Simulation summary

Compound & Case & Method & Remark & ⁹¹Zr anisotropic hyperfine coupling constant b (A∥ = a + 2b) [MHz] \\
\hline
baddeleyite (ZrO₂) & N_O-F_O associate, charge -1, spin 1/2, on the O site with 4 Zr at a mean 2.21 Å and the O site with 3 Zr at a mean 2.09 Å, about C1 symmetry, nucleus: Zr with 7 O at 2.08 to 2.26 Å, 3.24 Å from the atom with the most spin & DD-PBE0 on HSE06 geometries & hardly checked against measurements for such a metal; the orbital term is left out, and may be large; the isotropic part lacks core polarization & -7.12 \\